DFT results

Crystal	System	Theory	Remark	Common logarithm of the fraction of sites occupied by the intact molecule at equilibrium at 250 °C, disregarding reactions
bare TiN(100) surface	(ethylcyclopentadienyl)(pyrrolyl)ruthenium adsorbed on a full inhibitor layer of acetylacetone (enol) (bound by Hacac → C5H7O2* + ½ H2; 3.4 per nm²), less one molecule per cell,, cell footprint 1.78 nm², gas pressure set to 10 Pa	transition-state theory on r2SCAN+rVV10	not checked against measurements; with estimated vibrations	-8.3